Computed values

optB88-vdW//rev-vdW-DF2 gives the reaction Ru(acac)3(g) → Ru(s) + 15/4 C2H4(g) + 6 CO(g) + 3/2 CH4(g) (acac: acetylacetonate) (remark: this method missed its lab check, putting depositions too far uphill) a ΔEel for the reaction of 8.06 eV, a ΔrG at 200 °C, pi = 1 bar for every gas of -0.50 eV, a ΔrG at 300 °C, pi = 1 bar for every gas of -2.11 eV and a ΔrG at 400 °C, pi = 1 bar for every gas of -3.69 eV. optB88-vdW//rev-vdW-DF2 predicts that the reaction Mo((CH3)3CN)2Cl2(g) + 2 AlH3(N(CH3)3)(g) → Mo(s) + 2 AlCl(g) + 3/2 CH3C(CH2)CH3(g) + 2 N(CH3)3(g) + 2 HCN(g) + 5 H2(g) (remark: this method missed its lab check, putting depositions too far uphill) has a ΔEel for the reaction of 6.97 eV, a ΔrG at 200 °C, pi = 1 bar for every gas of -0.29 eV, a ΔrG at 300 °C, pi = 1 bar for every gas of -1.61 eV and a ΔrG at 400 °C, pi = 1 bar for every gas of -2.94 eV. rev-vdW-DF2 predicts that MoO₂Br₂(g) + 3 SiH₄(g) → MoSi₂(s) + SiBr₂(g) + 4 H₂(g) + 2 H₂O(g) (remark: this method missed its lab check, putting depositions too far uphill) has a ΔEel for the reaction of -1.40 eV, a ΔrG at 200 °C, pi = 1 bar for every gas of -2.85 eV, a ΔrG at 300 °C, pi = 1 bar for every gas of -3.18 eV and a ΔrG at 400 °C, pi = 1 bar for every gas of -3.52 eV. RPBE//rev-vdW-DF2 predicts that the reaction 3 Ir(CH2CHCH2)3(g) + 5/3 Si3H8(g) → Ir3Si5(s) + 9 CH3CHCH2(g) + 13/6 H2(g) (remark: this method missed its lab check, putting depositions too far uphill) has a ΔEel for the reaction of -13.09 eV, a ΔrG at 200 °C, pi = 1 bar for every gas of -17.47 eV, a ΔrG at 300 °C, pi = 1 bar for every gas of -18.45 eV and a ΔrG at 400 °C, pi = 1 bar for every gas of -19.42 eV.